Computed values

- BaMg3La2(101) (P4/mmm, No. 123), 11.4 Å thick film: DFT-r2SCAN E_surf 0.78 J/m²
- CaFeSn3(100) (I4mm, No. 107), 7.1 Å thick film: DFT-PBEsol (remark: doubtful) near-Fermi-level density of states (DOS, window half-width ≈ 0.2 eV) 0.863 states/eV per atom, spin polarization near EF -42.05 %
- Zr2TiN(11-20) (P63/mmc, No. 194), 6.3 Å thick film: DFT-HSE06 theoretical energy gap 0.00 eV
- Pt5Al (Cmmm), Au substituting for Pt (site 1 of 3), 1 in 30: DFT-PBEsol substitutional energy 0.56 eV
- Au5Ag4In6 (Cm), Ge substituting for In (site 1 of 6), 1 in 18: DFT-PBEsol lattice parameter a 7.747 angstrom, unit cell dimension b 4.466 angstrom, c-axis lattice parameter 19.03 angstrom, mean distance between the dopant and its 10 nearest neighbours 2.998 angstrom, ΔV/V (per-atom volumes) -0.688 %
- SrSbO2Cl(100) (Cmcm, No. 63), 8.5 Å thick film: DFT-PBEsol CBM depth below vacuum 4.12 eV
- Sc4AgZnGa2 (R-3m, No. 166), substitutional titanium impurity at the scandium site (TiSc) (8-fold site), 1 of 16 replaced: r2SCAN+D3(BJ) (remark: doubtful) total magnetic moment per cell 2.428 Bohr magnetons
- Y2Ni3AlSi4 (P-4m2, No. 115), neutral vacant silicon site (VSi) (site 1 of 3), 30-atom host supercell: DFT-r2SCAN average outward breathing displacement of the defect's nearest neighbours -0.085 angstrom, largest displacement of a host atom 0.093 angstrom